Computed values

According to r²SCAN, ZrPt2Ag in I4/mmm has a free-carrier plasma energy without interband screening of 4.70 eV, a minimum unscreened plasma energy over polarizations of 4.26 eV, a lowest plasmon energy of 11.94 eV, an interband absorption onset energy of 0.76 eV, a solar-weighted absorptance of an optically thick sample of 46 % and a luminous transmittance T_lum for a 10 nm thin film of 17 %.

According to r²SCAN, PtSiSb in P21/c has a stiffness matrix element C46 of -25.6 GPa.

At the r²SCAN+rVV10 level, C₃₀H₃₆S₄ in P-1, triclinic shows an effective mass of electrons of 10.00 m0.

According to r²SCAN, Mg4Rh2Bi5 in P2/m has an unscreened plasma frequency of 5.50 eV, a root-mean-square Fermi velocity of 8.40 ×10⁵ m/s, a product of electrical resistivity ρ and carrier mean free path λ of 14.9 ×10⁻¹⁶ Ω m², a lowest Drude plasma frequency of 3.31 eV, a maximum Drude plasma frequency of 7.86 eV and a figure of merit ρλ along the optimal transport axis of 8.54 ×10⁻¹⁶ Ω m².

According to r²SCAN+rVV10 shifted to the HSE06 gap, In₂SrI₄ in C2/m, monoclinic has a direct optical absorption onset E_onset at 1 μm⁻¹ of 2.99 eV, a calculated onset–gap separation (E_onset − E_gap) of 0.20 eV, a direct optical absorption onset E_onset at 10 μm⁻¹ of 3.20 eV, a direct contribution to the absorption coefficient at 589 nm of 0.00 per μm and an ideal solar cell efficiency for a 0.5 μm thick absorber with direct absorption only of 4.3 %.

According to r²SCAN, CuRhGe₂ in Pmc2₁, orthorhombic has a Re ε_r at 633 nm wavelength of -0.02 and an optical dielectric constant (imaginary part, 633 nm) of 22.

According to r²SCAN + SOC, C₁₀H₂₃N₂O₂PS₂ in P-1, triclinic has a spin-splitting energy ΔE (VB) of 0.00 meV, a valence-band spin-splitting strength α_v of 0.00 eV Å, a spin-splitting energy ΔE (CB) of 0.00 meV and a linear spin-splitting coefficient of the conduction band of 0.00 eV Å.

At the r²SCAN level, Hf₂ThN₄ in Cmcm, orthorhombic shows a magnitude of e²qQ/h at the Hf site of 1149 MHz and a highest Hf NQR frequency of 238 MHz.

At the r²SCAN level, Sc₄Se₂S in Cmmm, orthorhombic shows an imaginary part of the dielectric constant due to interband transitions at 3 eV of 4.7 and an imaginary part of the dielectric constant due to interband transitions at 5 eV of 5.4.

At the r²SCAN level, Ir4Al in I4/m shows a free-carrier plasma energy without interband screening of 4.00 eV, a minimum unscreened plasma energy over polarizations of 3.69 eV, a lowest plasmon energy of 15.76 eV, a plasmonic quality factor −ε_1/ε_2 at 633 nm of 0.11, a solar-weighted absorptance of an optically thick sample of 33 % and a luminous transmittance T_lum for a 10 nm thin film of 9 %.

At the r²SCAN+rVV10 shifted to the HSE06 gap level, C₇H₁₂NO₅P in P-1, triclinic shows a direct optical absorption onset E_onset at 1 μm⁻¹ of 5.00 eV, a calculated onset–gap separation (E_onset − E_gap) of 0.06 eV, a direct optical absorption onset E_onset at 10 μm⁻¹ of 5.10 eV, a direct contribution to the absorption coefficient at 589 nm of 0.00 per μm and an ideal solar cell efficiency for a 0.5 μm thick absorber with direct absorption only of 0.0 %.

At the r²SCAN level, Ni₃Hf₂Sc in P4/mmm, tetragonal shows a ΔH_f of -0.43 eV atom⁻¹.